Calculated properties

Calculations on the gas-phase dissociation ScCp2(SH)⁺ → ScCp2⁺ + SH with ωB97M-V//ωB97X-D3(BJ) (remark: not checked against measurements) yield a 0 K dissociation energy of 1.08 eV.

Calculations on the reaction Si-O + CH3OH → Si-OCH3 + H-O of one molecule with one Si-O bond in porous organosilica glass (SiCOH) with Me/Si = 2/3 (simulation cell: Si27C18O45H54) (at one 1.61 Å bond picked as typical, with the attacked Si bonded to 4 O, and the leaving O to 2 Si at an angle of 143° to the bond) with r²SCAN+rVV10 (remark: this method missed its lab check on reaction energies; the glass is a bond-switching model) yield a reaction energy relative to the gas-phase molecule and the pristine glass (negative = exothermic) of 0.07 eV.

Calculations on an interstitial Fe atom (Fe_i) in β-Si3N4 (P6_3/m, hexagonal) (in its lowest form at each charge) with DFT-HSE06 (remark: not checked against measurements) yield a relaxation volume of the defect with charge +2, electron chemical potential at the VBM of 2.2 Å3 and a relaxation volume in charge state +2 with the Fermi level at the conduction band minimum of 6.6 Å3.

With DD-PBE0 on HSE06 geometries, we obtain for the Ga–C complex (GaAl–CO) in α-Al2O3 (R-3c, rhombohedral) (charge +3, spin 1/2, about C1 symmetry, nucleus: O with 3 Al at 1.84 to 1.96 Å and 1 Ga at 1.91 Å, 2.58 Å from the atom with the most spin) a ¹⁷O Fermi contact term of -17.9 MHz, a uniaxial hyperfine constant b of the oxygen-17 nucleus (A∥ = a + 2b) of -8.48 MHz, a ¹⁷O NQCC of 3.20 MHz and a net spin within the atom's Voronoi cell of 0.046 electrons.